First-principles data

Task: estimate the HSE06 result for Th2PaGa2P2 (space group R-3m).
Answer: calculated band gap E_g 0.00 eV